r2SCAN+rVV10 predicts that antipolar orthorhombic (Pbca) HfO2 with Y on 12.5% of the cation sites and Ta on 12.5% of the cation sites (stress-free, one quasi-random Hf24Y4Ta4O64 cell) (remark: not checked against measurements) has an energy relative to the polar Pca21 phase of -16.1 meV per formula unit. RPBE + Boltzmann transport gives L12 Ir3V (remark: the same calculation in r2SCAN missed its lab check) an electron mean free path at 295 K, as ρλ over the phonon-limited resistivity of 8.54 nm and a current-weighted electron mean free path at 295 K of 10.1 nm. HSE06 on r2SCAN geometries predicts that an O atom (bonded to 3 In and 1 Zn; 2.89 Å from the defect) at an O vacancy holding one H (charge -1; as H on metal; the missing O was bonded to 3 In; nearest metals In at 1.9 Å, In at 2.0 Å, In at 2.4 Å, In at 2.7 Å and Zn at 4.0 Å) in a-In-Zn-O (cation ratio In:Zn = 5:1) (remark: such values missed their lab check; a learned potential made the glass; the structure isn't a minimum in HSE06; it may ionize in a larger cell; metals trap two of the electrons, and in HSE06 such forms are almost never as stable as charge +1) has a quadrupole coupling C_Q of ¹⁷O of 1.21 MHz. harmonic transition-state theory on optB88-vdW//rev-vdW-DF2 predicts that the reaction of adsorbed MoOCl3 with adsorbed BH2 to form adsorbed MoOCl2 and BH2Cl on Mo(110) (remark: the same calculation in rev-vdW-DF2 missed its lab check on barriers; only an estimate, as no saddle converged) has a log10 of the forward rate constant in s⁻¹ (200 °C, per site at unit coverages) of 1.0, a log10 of the forward rate constant in s⁻¹ (300 °C, per site at unit coverages) of 3.0, a log10 of the forward rate constant in s⁻¹ (400 °C, per site at unit coverages) of 4.5 and a log10 of the backward rate constant in s⁻¹ (300 °C, per site at unit coverages) of 8.3. B2GP-PLYP-D3(BJ)//ωB97X-D3(BJ) gives the electron-impact fragmentation of YF3 gas into the cation YF2⁺ and the atomic anion F⁻ (remark: not checked against measurements) a thermochemical threshold energy at 0 K of 9.80 eV. a mean-field microkinetic model on r2SCAN+rVV10//rev-vdW-DF2 (worse than guessing on published processes) predicts that thermal ALD growth of NiAl (Ni(CH2CHCH2)2 → Al(N(CH3)2)3 → H2) on NiAl(110) with mixed Al/Ni termination (doses: 10 Pa for 2 s then 100 Pa for 10 s then 100 Pa for 10 s, with 5 s purges) (remark: this model missed its lab check; growth from the precursor alone may be false; the model has no sink for the precursor's carbon, so any that stays limits growth; self-limited growth, off the film's composition, with solid AlN favoured) has a net Al growth per cycle (200 °C) of 0.11 atoms/nm² and a net Ni growth per cycle (200 °C) of 1.5 atoms/nm². ωB97M-V//ωB97X-D3(BJ) gives gaseous SeOF3 (name: trifluorooxoselenium) (remark: not checked against measurements) a vertical ionization energy of 12.27 eV, an adiabatic ionization energy of 10.30 eV, a vertical electron affinity of 4.06 eV and an anion vertical detachment energy of 5.72 eV. r2SCAN+rVV10 predicts that a 4-atom cobalt cluster on oxygen-covered Ru(0001) (1/4 monolayer, hcp hollows, 2×2) (most stable three-dimensional or standing geometry) (remark: the slab's magnetism may be an artefact) has a shortest Co-Co distance within the cluster of 2.29 Å, a shortest distance to a surface O atom of 1.92 Å, a net Bader charge on the cluster of 1.21 e, a net Hirshfeld spin moment on the cluster of 8.4 μB and an adhesion energy against the free cluster frozen in this shape (positive if bound) of 8.27 eV. r2SCAN+rVV10//rev-vdW-DF2 gives HCHO/γ-TiAl(110) (Al-terminated) (remark: the same calculation in rev-vdW-DF2 missed its lab check on binding energies; the slab's lower magnetic state isn't used) a harmonic free energy of adsorption at 10 Pa (200 °C) of -0.94 eV, a harmonic free energy of adsorption at 10 Pa (300 °C) of -0.67 eV and a harmonic free energy of adsorption at 10 Pa (400 °C) of -0.41 eV. ωB97X-D3(BJ) predicts that gaseous Bi(SH) (name: (sulfanyl)bismuth) has a Bi-S distance of 2.477 Å. transition-state theory on rev-vdW-DF2//r2SCAN+rVV10 (no better than guessing on published processes) gives the initial uptake of MoO2Cl2 after the inhibitor butylphosphonic acid (100 Pa; a layer with a one-molecule gap in each cell wherever it stays) on TiN(111) with a full O layer on the sites of the next N layer and one third of the O terminated by H, versus amorphous HfO2 (6.7 OH/nm²) (precursor pressure of 10 Pa) (remark: this method missed its lab check on sticking probabilities; first steps on ideal surfaces, not a film's selectivity; one patch of a glass that a learned potential made; the limits are for a further step that takes 1 s or no time; this approach missed its lab check on selectivity; uptake on HfO2 is rough; uptake on oxidised TiN is rough) a lower limit of log10 of the uptake rate on oxidised TiN over that on HfO2 (250 °C) of -1.7, a lower limit of log10 of the uptake rate on oxidised TiN over that on HfO2 (400 °C) of -1.3, a lower limit of log10 of the uptake rate on oxidised TiN over that on HfO2 (550 °C) of -1.0, a upper limit of log10 of the uptake rate on oxidised TiN over that on HfO2 (250 °C) of 5.0, a upper limit of log10 of the uptake rate on oxidised TiN over that on HfO2 (400 °C) of 5.0 and a upper limit of log10 of the uptake rate on oxidised TiN over that on HfO2 (550 °C) of 4.9. r2SCAN+rVV10 with HSE06 band edges predicts that Ni(Mo) in 3R-MoS2 [R3m] (remark: less sure for a partly filled d or f shell; a charge may not be stable; this method missed its lab check) has a transition level above valence band (+1/0) of 0.04 eV, a transition level below conduction band (+1/0) of 1.39 eV, a transition level above valence band (-1/-2) of 1.22 eV and a transition level below conduction band (-1/-2) of 0.21 eV. RPBE on r2SCAN+rVV10 geometries predicts that W adatom on free-standing single-layer 1H-MoS2 with a 21.8° tilt boundary of 5- and 7-fold rings containing Mo-Mo bonds (remark: the same calculation in r2SCAN+rVV10 missed its lab check) has a binding energy (at its deepest site, against the free atom, positive if bound) of 5.53 eV, an energy relative to the free atom (at the transition state for passing through) of -5.02 eV, an energy relative to an adatom on the pristine sheet (at its deepest site) of -4.23 eV and an energy relative to an adatom on the pristine sheet (at the transition state for passing through) of -3.71 eV. r2SCAN-D4//ωB97X-D3(BJ) gives gaseous SbI2 (name: antimony diiodide) (remark: not checked against measurements; probably a little low, as the bonds to iodine come out too short) a vertical electron affinity of 1.74 eV. DFT (r2SCAN) predicts that GaAs (F-43m) with 6.25% of the Ga atoms replaced by Sn (1.4×10²¹ cm⁻³) (host at its undoped r2SCAN lattice constants, with an ordered array of neutral impurities) (remark: not checked against measurements; rough, as the carriers share unlike valleys) has a theoretical change in the band gap from the dopants' lattice strain alone of -0.205 eV. HSE06 on r2SCAN geometries gives an O atom (bonded to 2 Ga and 1 Zn at 1.84 to 1.94 Å) in amorphous In-Ga-Zn oxide (In:Ga:Zn = 1:3:2) (defect-free, quenched sample 2) (remark: such values missed their lab check; a learned potential made the glass) a quadrupole coupling C_Q of ¹⁷O of 4.69 MHz. CCSD(T)//ωB97X-D3(BJ) gives the gas-phase ion-pair formation e⁻ + SnH(OMe) → SnH⁺ + OCH3⁻ + e⁻ (remark: not checked against measurements) a thermochemical threshold energy at 0 K of 9.10 eV. DFT (PBEsol) gives ScAuAl [P-62c] (r2SCAN structure) a mean Fermi velocity of 3.96 ×10⁵ m/s. r2SCAN-D4//ωB97X-D3(BJ) predicts that the gas-phase ion-pair formation e⁻ + Hf(NMe2)(OH)3 → Hf(OH)3⁺ + NMe2⁻ + e⁻ (remark: not checked against measurements) has a thermochemical threshold energy at 0 K of 9.78 eV. r2SCAN on r2SCAN+rVV10 geometries gives the adsorbed product of the step Hf-N-H* + WF6 → Hf-N-WF5* + HF (earlier: HfCl4 binds at N-H and loses Cl as HCl, then NH3 replaces the grafted group's Cl with NH2, releasing HCl (three times)) on NH2/NH-terminated β-Si3N4(0001) with 6.0 NH2 nm⁻² and 6.0 NH nm⁻² (adsorption density 0.67 nm⁻²) (remark: the product may have lower forms) a shift of the vacuum level by the adsorbate (relative to the adsorbate-free surface) of 1.53 eV. HSE06 on r2SCAN geometries predicts that a Zn atom (bonded to 5 O; 3.96 Å from the defect) at an O vacancy holding one H (charge -1; as H on metal; the missing O was bonded to 2 In and 2 Zn; nearest metals Zn at 2.0 Å, Zn at 2.1 Å, In at 2.1 Å, In at 2.3 Å and In at 3.7 Å) in amorphous In-Ga-Zn-O (In:Ga:Zn = 5:1:6) (remark: such values missed their lab check; a learned potential made the glass; metals trap two of the electrons, and in HSE06 such forms are almost never as stable as charge +1; includes a lasting rearrangement of the glass; the sign means little, as η is near 1) has a quadrupole coupling C_Q of ⁶⁷Zn of -26.7 MHz. r2SCAN+rVV10//rev-vdW-DF2 gives the splitting of surface-bound Ta(NH)Br3 into surface-bound TaBr3 and NH on the nitrogen-terminated (10-11) face of the epsilon phase of TaN (remark: this method puts whole depositions too far uphill) a reaction energy (each species adsorbed separately) of -0.24 eV. DFT (r2SCAN) gives rock salt Al0.67Sc0.33N with Be on 2.08% of the cation sites and O on 2.08% of the anion sites (stress-free, one quasi-random Al31Sc16BeN47O cell) (remark: not checked against measurements) a lattice constant a of 4.217 Å. hybrid DFT (HSE06) gives Co(i) in hexagonal CdS (remark: a lower state may be missing; a further charge may be stable; this method missed its lab check) a highest stable charge of 2 e and a lowest stable charge of 0.00 e. DFT (r2SCAN) predicts that an unsupported (110) film with a thickness of 1.12 nm, made of W [Im-3m] (thickness of 5 atomic planes) (remark: this method missed its lab check on elements' work functions) has a work function of 4.82 eV. r2SCAN+rVV10 predicts that one NH3 molecule in compacted SiO2 glass (guest stationary in the most stable position of one cell, its centre 2.07 Å from the nearest atom of the empty glass, nearest guest–host pair H–O at 1.91 Å) (remark: the glass is a bond-switching model) has a harmonic wavenumber of the guest with the glass held still (highest mode) of 3500 cm-1, a harmonic wavenumber of the guest with the glass held still (2nd highest mode) of 3370 cm-1, a harmonic wavenumber of the guest with the glass held still (3rd highest mode) of 3300 cm-1, a harmonic wavenumber of the guest with the glass held still (4th highest mode) of 1630 cm-1, a harmonic wavenumber of the guest with the glass held still (5th highest mode) of 1620 cm-1 and a harmonic wavenumber of the guest with the glass held still (6th highest mode) of 1350 cm-1. rev-vdW-DF2 gives CH2N on Hf/N-terminated HfN(100) (remark: the program warned about an electronic state) a net Bader charge on the adsorbate of -0.67 e, a work function change on adsorption (one adsorbate per 1.03 nm²) of 0.06 eV and a highest harmonic wavenumber of the adsorbate of 2820 cm-1. DFT (PBEsol) predicts that wurtzite GaN with 33.3% Y on the cation sublattice (ε = -2% (biaxial), (0001) film, Ga32Y16N48 SQS supercell, collective wurtzite-to-wurtzite inversion via the layered-hexagonal geometry) has a spontaneous polarization (half the charge switched along c) of 116.9 μC/cm². rev-vdW-DF2 predicts that the surface reaction CHCHCHCHCO(ads) + O(ads) → CCHCHCHCO(ads) + OH(ads) on Co(0001) (remark: not checked against measurements) has a reaction energy (each species adsorbed separately) of 0.20 eV. harmonic transition-state theory on RPBE//rev-vdW-DF2 predicts that CH2OH* → CH2* + OH* on Ni/Si-terminated NiSi(111) has a log10 of the forward rate constant in s⁻¹ (200 °C) of 6.5, a log10 of the forward rate constant in s⁻¹ (300 °C) of 7.7, a log10 of the forward rate constant in s⁻¹ (400 °C) of 8.5 and a log10 of the backward rate constant in s⁻¹ (300 °C, per site at unit coverages) of -7.3. DFT (r2SCAN) gives Cl on C's site in rock-salt TiC [Fm-3m] (remark: not checked against measurements) a relaxation volume of 10.3 Å³, a slope of the formation energy with tensile biaxial strain in the (001) plane of -256 meV/% and a slope of the formation energy with tensile strain under uniaxial stress along [100] of -103 meV/%. ωB97M-V/C-PCM//B3LYP-D4 gives the aqueous-phase F⁻ attack that cleaves the Si–N bond of the SiN_x model cluster SiF3-NHSiH3 (3 extra explicit H2O, [etchant] = 1 M, associative pathway) (remark: this method missed its lab check; the change with temperature is unreliable; ωB97M-V's Si-N barriers are far below those from measured etch rates) a log10 of the Eyring rate per bond in s⁻¹ (80 °C, 1 mol/L of etchant) of 5.4.